At the r2SCAN with HSE06 band edges level, the H interstitial in Zn2Li3SbO6 [C2/m] shows a unpaired electrons (charge +1) of 0.00, a unpaired electrons (charge 0) of 1 and a unpaired electrons (charge -1) of 0.00.
According to r2SCAN with HSE06 band edges, F at the O position in orthorhombic Bi2SiO5 [Cmc21] (on the 8b lattice site at 0.25, 0.49, 0.22) has a unpaired electrons (charge +1) of 0.00, a unpaired electrons (charge 0) of 1 and a unpaired electrons (charge -1) of 0.00.